{"compound": "RaPdI6", "space_group": "R-3", "method": "r2SCAN+rVV10", "density ρ [g/cc]": 6.06, "formation energy with respect to competing phases [meV atom⁻¹]": 56, "cohesive energy (E_coh) [eV per atom]": 2.68}
{"compound": "BaMnO2", "space_group": "P21/m", "method": "r2SCAN+U", "density ρ [g/cc]": 5.31}